Simulation summary

Within r2SCAN+rVV10, Ag2CdSe4Sn [#6] is found to have a calculated band-gap energy of 0.00 eV.
Within r2SCAN+SOC, Zr2InZn [P4/mmm] is found to have a near-Fermi-level density of states (DOS, window half-width ≈ 0.2 eV) of 0.859 states/eV per atom and a mean magnitude of the group velocity on the Fermi surface of 2.782 10⁵ m/s.
Within HSE06, Al2Ga3P3Sb2 [#44] is found to have an E_form of -0.43 eV/atom.
Ag7CuP4 [#215] was studied in PET-MAD-S 1.6 (machine-learned potential), where its Voigt–Reuss–Hill shear modulus equals 24.31 GPa, its polycrystalline Young's modulus (Hill) equals 66.48 GPa, its highest zone-center phonon frequency of the computed cell equals 274.1 1/cm, its alloy formation enthalpy from the Fm-3m parent compounds Cu2P and Ag2P equals 23.55 meV atom⁻¹, its ν (Hill average) equals 0.367 and its longitudinal wave speed cL in a polycrystal equals 3.997 km/s.
Within HSE06, KScIn2I5Cl [P1] is found to have a mean atomic volume of 43.5 Å³ per atom.
Bi2OS2 [#72] was studied in r²SCAN, where its E_form equals -0.68 eV/atom.
Al2Bi3GaH3Rb3 [#146] (uniaxial strain ∥ [1-100]: +1%) was studied in SevenNet-0+D3(BJ) (machine-learned potential), where its softest optical mode frequency at q = 0 (negative if unstable) equals 42.64 1/cm.
Within PBEsol, GeHf [#62] is found to have a near-Fermi-level density of states (DOS, window half-width ≈ 0.2 eV) of 0.207 states/eV per atom.
Within PBEsol, Ta2Nb4Mo3W3 [I4/mmm] is found to have a longitudinal wave speed cL in a polycrystal of 5.238 km/s, a transverse sound velocity vt of the polycrystalline aggregate of 2.577 km/s and an elastic-constant Debye temperature TD of 339.1 K.
Co2PbSn3 [#42] was studied in PBEsol (remark: without LO-TO splitting), where its ω_max(Γ) equals 212 1/cm.
Rb2CaMgF6 [Fm-3m] was studied in r²SCAN (remark: without LO-TO splitting), where its ω_max(Γ) equals 479 1/cm.
GeSi9C2 [Pmm2] (+0.8% uniaxial strain along [100]) was studied in r²SCAN, where its lattice parameter along the a axis equals 3.632 angstrom, its b-axis lattice constant equals 3.600 angstrom, its length of lattice vector c equals 15.25 angstrom, its mass density equals 2.910 g/cc, its mean NN distance equals 2.190 angstrom and its shortest C–neighbor distance in the first coordination shell equals 2.015 angstrom.